Calculated properties

* AlSbO4 (aluminum antimonate) (I4_1md), temperature: 300: DFT (r2SCAN) κ_L along the highest-κ direction at room temperature (r2SCAN, BTE) 31.10 W/m·K, average lattice thermal conductivity κ_L at room temperature without isotope scattering (Boltzmann transport equation, r2SCAN) 28.72 W/m·K, four-phonon (4ph) share of scattering among the phonons responsible for heat transport at room temperature from the Peierls–Boltzmann equation in r2SCAN 2.1 %, κ-weighted median phonon MFP (r2SCAN, BTE, 300 K) 81.1 nm, BTE-calculated LTC along the a axis at room temperature using r2SCAN 27.21 W/m·K, lattice contribution to the thermal conductivity along b at room temperature (Boltzmann transport, r2SCAN meta-GGA) 27.21 W/m·K
* GaAl3O6 (Ia-3): DFT (r2SCAN) net spin moment 0.0 Bohr magnetons per atom
* B4NZr3 (R-3m): DFT (r2SCAN) average volume per atom 11 Å3/atom
* zinc-blende cadmium sulfide: hybrid DFT (HSE06) calculated bandgap 2.1 eV; vs measured: band gap 2.4 eV (sphalerite)